Calculated properties

Compound; Case; Functional; Remark; Total manganese spin population [electrons]; Total oxygen spin population [electrons]; Total strontium spin population [electrons]; Total titanium spin population [electrons]
antiferrodistortive strontium titanate; Mn substituting for Ti (Mn_{Ti}), charge -2, spin 5/2, about Ci symmetry; DD-PBE0 on HSE06 geometries; some of the distortion may be the host's own; 4.45; 0.29; 0.00; 0.26